TiLiP2O7 (P2_1), neutral O-site vacancy (VO) (site 6 of 7), simulation box of 44 atoms by PBEsol → net spin moment of the cell 4 μB, largest spin moment on one atom 0.744 μB
CuPt2Y (I4/mmm) by HSE06 (remark: doubtful: it includes the strain energy of another functional's geometry) → formation energy -0.91 eV/atom
IrTa, (101) slab, film thickness ~11 Å, {210}-oriented with respect to the parent cubic axes, Co in place of the outermost Ir by HSE06 → computed band gap 0.00 eV
SnCd3S4 (P4/mmm) by OFR2 → density of states within about 0.4 eV of the Fermi level 0.119 states/eV per atom
Ir2Ti (Pnma) by PBEsol → lattice constant a 5.397 Å, lattice constant b 3.862 Å, lattice constant c 8.243 Å, density 16.71 g/cm³, mean distance to the nearest neighbour 2.658 Å, mean distance from Ir to its 12 nearest neighbours 2.721 Å
Co5Si3 (P6_3/mcm) by AM05 → density of states within about 0.4 eV of the Fermi level 1.022 states/eV per atom, spin polarisation near the Fermi level -37.46 %, largest spin moment on one atom 0.682 μB
SrB2MnO6 (R-3), neutral Mn interstitial, 40-atom cell, from the pure elements by r2SCAN+rVV10 (remark: doubtful: it includes the strain energy of another functional's geometry) → formation energy 1.02 eV
Ti3Hf4C2N5 (R3m) by mBEEF → density of states within about 0.4 eV of the Fermi level 0.298 states/eV per atom
Hf2B3 (Cmcm) by BEEF-vdW → density of states within about 0.4 eV of the Fermi level 0.309 states/eV per atom
YAu4Sn (P4/mmm) by PET-OMat-S (machine-learned potential) → bulk modulus 88 GPa
Sr2CaRuO6 (P21/c) by r2SCAN → lattice constant a 5.735 Å, lattice constant b 5.834 Å, lattice constant c 9.931 Å
ordered Hf0.6Ti0.4N (I4/mmm), neutral interstitial H atom (H_i), simulation box of 50 atoms by PBEsol → density of states within about 0.4 eV of the Fermi level 0.380 states/eV per atom
wurtzite ZnSe (P63mc), Zr substituting for Zn, 1 in 24 by r2SCAN-L (remark: doubtful: it includes the strain energy of another functional's geometry) → substitution energy 0.90 eV
NbRbFr2Te4 (I-42m), (100) surface, d_slab = 9.2 Å by BEEF-vdW (remark: doubtful: the cells may differ in a second way, such as a distortion that only some of them made, so their differences needn't come from the stated change) → computed band gap 1.25 eV
Ga6AsSb5 (R3), neutral Sb vacancy (site 2 of 3), 24-atom cell by r2SCAN+SOC → computed gap between filled and empty levels 0.000 eV
InSc2Y3N6 (C2/m), (100) surface, d_slab = 5.0 Å by r2SCAN → computed band gap 0.00 eV
Cu2SrO2 (I4_1/amd), Pt substitutional on Cu (PtCu), 1 out of 12 by GAM (remark: doubtful: it includes the strain energy of another functional's geometry) → substitution energy 1.05 eV
matlockite-type BaFI, (100) surface, d_slab = 13.8 Å by AM05 → ionization energy 4.93 eV
Nb2Ca2O7 (C2/m), (110) surface, d_slab = 10.9 Å by MACE-MPA-0 (machine-learned potential) → surface energy 0.65 J/m2
FeNaFr2Cl6 (Fm-3m), (110) surface, d_slab = 14.6 Å by r2SCAN → net magnetic moment 0.50 μB/atom
Ga3Al5P5As3 (Cm) by DD-RSH-CAM → computed widest gap near the Fermi level 2.366 eV, computed gap between filled and empty levels 2.366 eV
In3Se (R-3m), (10-10) surface, d_slab = 4.5 Å by r2SCAN+D3(BJ) (remark: doubtful: it includes the strain energy of another functional's geometry) → surface energy 0.49 J/m2
NiHfSc (Pnma) by r2SCAN+rVV10 → density of states within about 0.4 eV of the Fermi level 0.660 states/eV per atom
BiSc2SbO8 (Cmmm) by SevenNet-0 (machine-learned potential) → shear modulus (Hill average) 69.92 GPa, Young's modulus (Hill average) 181.6 GPa, Poisson's ratio (Hill average) 0.299, longitudinal speed of sound in a polycrystal 6.411 km/s, transverse speed of sound in a polycrystal 3.434 km/s, elastic Debye temperature 488.1 K